Computed values

According to linear response in r2SCAN, Y₂GeSe (space group R-3m, No. 166) has an electron-phonon coupling constant λ of 0.12.